vdW-DF2 gives Ba<sub>3</sub>MgO<sub>4</sub> in Pm-3m an electron effective mass of 0.23 m_e.